First-principles data

- first intermediate in the aqueous cleavage of the Si-Si bond of Si(OH)3-SiH2CH3 (a cluster model of carbon-doped silicon) by F⁻, 3 further explicit waters, etchant at 1 mol/L, associative path; at this point: adduct: ωB97M-V/SMD//B3LYP-D4 Si–Si(leaving group) Wiberg bond index 0.86, IAO atomic charge at the Si centre 1.54 e, IAO charge on the leaving Si 0.50 e, Wiberg bond index of the newly formed Si–F bond 0.42
- intermediate in the aqueous cleavage of the Si-Si bond of Si(OH)3-SiH2BH3⁻ (a cluster model of boron-doped silicon) by water, 3 further explicit waters, in pure water, associative path; at this point: adduct: ωB97M-V/SMD//B3LYP-D4 Si–Si(leaving group) Wiberg bond index 0.87, IAO atomic charge at the Si centre 1.49 e, IAO charge on the leaving Si 0.20 e
- third transition state in the aqueous cleavage of the Si-Si bond of SiF3-SiF3 (a cluster model of silicon) by F⁻, 3 further explicit waters, etchant at 1 mol/L, associative path; at this point: Si-Si breaks: ωB97M-V/SMD//B3LYP-D4 Si–Si(leaving group) Wiberg bond index 0.08, IAO atomic charge at the Si centre 2.04 e, IAO charge on the leaving Si 0.99 e
- second transition state in the aqueous oxidation of the Si-Si bond of Si(OH)3-Si(OH)3 (a cluster model of silicon) by peracetic acid, 3 further explicit waters, etchant at 1 mol/L, multistep oxidation; at this point: Si-O forms, Si-Si breaks, O-O breaks and H transfer: ωB97M-V/SMD//B3LYP-D4 Si–Si(leaving group) Wiberg bond index 0.66, IAO atomic charge at the Si centre 1.49 e, IAO charge on the leaving Si 1.46 e
- transition state in the aqueous cleavage of the Si-Si bond of SiH(SiH3)2-SiH3 (a cluster model of silicon) by HF, no further explicit waters, etchant at 1 mol/L, direct path with no adduct; at this point: Si-F forms, Si-Si breaks and H transfer: ωB97M-V/SMD//B3LYP-D4 Si–Si(leaving group) Wiberg bond index 0.40, IAO atomic charge at the Si centre 0.29 e, IAO charge on the leaving Si 0.63 e, Wiberg bond order of the Si–F bond being formed 0.08
- first transition state in the aqueous oxidation of the Si-Si bond of SiH(OH)-Si on an edge of a ten-atom cage cut from silicon and capped with H, as on a (100) face (a cluster model of silicon) by H2SO5, 3 further explicit waters, etchant at 1 mol/L, its parts already together, multistep oxidation; at this point: Si-O forms and 2 H transfers: ωB97M-V/SMD//B3LYP-D4 Si–Si(leaving group) Wiberg bond index 0.84, IAO atomic charge at the Si centre 0.91 e, IAO charge on the leaving Si -0.02 e, Wiberg bond order of the Si–O bond being formed 0.46
- the second transition state in the aqueous cleavage of the Si-Si bond of SiH(OH)2-SiH3 (a cluster model of silicon) by water (helped by NH3), 3 further explicit waters, etchant at 1 mol/L, associative path; at this point: H transfer: ωB97M-V/SMD//B3LYP-D4 Si–Si(leaving group) Wiberg bond index 0.90, IAO atomic charge at the Si centre 1.22 e, IAO charge on the leaving Si 0.28 e
- second saddle point on the aqueous OH⁻ cleavage path of the Si-Si bond of SiH2(SiH3)-SiH3 (cluster model of silicon), 6 further explicit waters, etchant at 1 mol/L, associative path; at this point: Si-Si breaks: ωB97M-V/SMD//B3LYP-D4 Si–Si(leaving group) Wiberg bond index 0.40, IAO atomic charge at the Si centre 0.70 e, IAO charge on the leaving Si -0.11 e
- TS-1 of Si-Si bond breaking by HF in the silicon model cluster Si(SiH3)(OH)2-SiH3 in aqueous solution, 1 further explicit water, etchant at 1 mol/L, associative path; at this point: Si-F forms and 2 H transfers: ωB97M-V/SMD//B3LYP-D4 Si–Si(leaving group) Wiberg bond index 0.93, IAO atomic charge at the Si centre 1.11 e, IAO charge on the leaving Si 0.34 e, Wiberg bond order of the Si–F bond being formed 0.30
- the second transition state in the aqueous cleavage of the Si-Si bond of SiH3-SiH3 (a cluster model of silicon) by HF2⁻, 1 further explicit water, etchant at 1 mol/L, associative path; at this point: Si-Si breaks and 2 H transfers: ωB97M-V/SMD//B3LYP-D4 Si–Si(leaving group) Wiberg bond index 0.06, IAO atomic charge at the Si centre 1.08 e, IAO charge on the leaving Si -0.01 e
- the transition state in the aqueous oxidation of the Si-Si bond of Si(SiH3)3-SiH3 (a cluster model of silicon) by H2O2 with HCl, 3 further explicit waters, etchant at 1 mol/L, its parts already together, one-step oxidation; at this point: 2 Si-O bonds form, Si-Si breaks, O-O breaks and 2 H transfers: ωB97M-V/SMD//B3LYP-D4 Si–Si(leaving group) Wiberg bond index 0.80, IAO atomic charge at the Si centre -0.20 e, IAO charge on the leaving Si 0.59 e, Wiberg bond order of the Si–O bond being formed 0.12
- first-formed intermediate of Si-Si bond scission in SiF3-SiH2SiH3 (cluster model of silicon) by HF2⁻ in aqueous solution, 3 further explicit waters, etchant at 1 mol/L, associative path; at this point: adduct: ωB97M-V/SMD//B3LYP-D4 Si–Si(leaving group) Wiberg bond index 0.88, IAO atomic charge at the Si centre 1.70 e, IAO charge on the leaving Si 0.09 e
- silicon cluster SiF3-SiH3, first transition state of aqueous Si-Si bond oxidation by HO2⁻, 3 further explicit waters, etchant at 1 mol/L, multistep oxidation; at this point: Si-O forms and 2 H transfers: ωB97M-V/SMD//B3LYP-D4 Si–Si(leaving group) Wiberg bond index 0.93, IAO atomic charge at the Si centre 1.63 e, IAO charge on the leaving Si 0.35 e, Wiberg bond order of the Si–O bond being formed 0.22
- intermediate in the aqueous cleavage of the Si-Si bond of SiH-Si at a corner of a ten-atom cage cut from silicon and capped with H, as on a (111) face (a cluster model of silicon) by water (helped by NH3), 3 further explicit waters, etchant at 1 mol/L, direct path with no adduct; at this point: with the bond broken and a new group on the center: ωB97M-V/SMD//B3LYP-D4 Si–Si(leaving group) Wiberg bond index 0.37, IAO atomic charge at the Si centre 0.57 e, IAO charge on the leaving Si -0.16 e, Wiberg bond index of the newly formed Si–O bond 0.55
- TS1 for F⁻-induced cleavage of the Si-Si bond of the Si cluster model SiF3-Si(OH)3 in water, 3 further explicit waters, etchant at 1 mol/L, associative path; at this point: Si-F forms: ωB97M-V/SMD//B3LYP-D4 Si–Si(leaving group) Wiberg bond index 0.79, IAO atomic charge at the Si centre 1.54 e, IAO charge on the leaving Si 1.54 e, Wiberg bond order of the Si–F bond being formed 0.07
- intermediate in the aqueous oxidation of the Si-Si bond of Si(SiH3)(SnH3)(OH)-SiH3 (a cluster model of SiGeSn) by H2O2, 3 further explicit waters, etchant at 1 mol/L, multistep oxidation; at this point: adduct: ωB97M-V/SMD//B3LYP-D4 Si–Si(leaving group) Wiberg bond index 0.95, IAO atomic charge at the Si centre 0.87 e, IAO charge on the leaving Si 0.35 e
- first-formed intermediate of Si-Si bond scission in Si(SiH3)2(OH)-SiH3 (cluster model of silicon) by OH⁻ in aqueous solution, no further explicit waters, etchant at 1 mol/L, associative path; at this point: adduct: ωB97M-V/SMD//B3LYP-D4 Si–Si(leaving group) Wiberg bond index 0.90, IAO atomic charge at the Si centre 0.84 e, IAO charge on the leaving Si 0.27 e
- TS-1 of Si-Si bond breaking by HF in the silicon model cluster Si(OH)3-SiF3 in aqueous solution, 3 further explicit waters, etchant at 1 mol/L, associative path; at this point: Si-F forms and 2 H transfers: ωB97M-V/SMD//B3LYP-D4 Si–Si(leaving group) Wiberg bond index 0.81, IAO atomic charge at the Si centre 1.51 e, IAO charge on the leaving Si 1.57 e, Wiberg bond order of the Si–F bond being formed 0.23
- Si(OH)3–SiH(SiH3)2 molecule in water, starting structure, before any attack on the bond at the dash: ωB97M-V/SMD//B3LYP-D4 Si–Si(leaving group) Wiberg bond index 0.88, IAO atomic charge at the Si centre 1.58 e, IAO charge on the leaving Si -0.10 e, highest occupied MO energy -9.696 eV, E_LUMO (possibly a diffuse state) 0.729 eV
- second saddle point on the aqueous H2O2 oxidation pathway of the Si-Si bond of Si(SiH3)F2-SiH3, a silicon cluster model, 6 further explicit waters, etchant at 1 mol/L, multistep oxidation; at this point: Si-O forms, Si-Si breaks, O-O breaks and 2 H transfers: ωB97M-V/SMD//B3LYP-D4 Si–Si(leaving group) Wiberg bond index 0.65, IAO atomic charge at the Si centre 1.31 e, IAO charge on the leaving Si 0.26 e
- second intermediate on the aqueous HF2⁻ pathway for breaking the Si-Si bond of the SiF3-Si(OH)3 silicon cluster, 3 further explicit waters, etchant at 1 mol/L, associative path; at this point: adduct: ωB97M-V/SMD//B3LYP-D4 Si–Si(leaving group) Wiberg bond index 0.76, IAO atomic charge at the Si centre 1.66 e, IAO charge on the leaving Si 1.31 e